Calculations on Li on Al's site next to a vacancy of N in wurtzite AlN in P63mc (charge -2, spin 1/2, about Cs symmetry, nucleus: Al with 3 N at 1.92 to 1.96 Å, 2.99 Å from the atom with the most spin, mean of 2 alike) with r2SCAN on HSE06 geometries (remark: the isotropic part lacks core polarization) yield an isotropic hyperfine parameter a for ²⁷Al of 78.0 MHz and an axial part b of the aluminum-27 hyperfine interaction (A∥ = A_iso + 2b) of 14.2 MHz.
Calculations on the (La_Al + Cl_O) complex in alpha-alumina (charge 0, spin 1/2, about C1 symmetry, nucleus: Al with 6 O at 1.80 to 2.03 Å, 4.9 Å from the atom with the most spin) with r2SCAN on HSE06 geometries (remark: this charge is never the stable one; the isotropic part lacks core polarization) yield an isotropic hyperfine parameter a for ²⁷Al of 43.8 MHz and an axial part b of the aluminum-27 hyperfine interaction (A∥ = A_iso + 2b) of 1.16 MHz.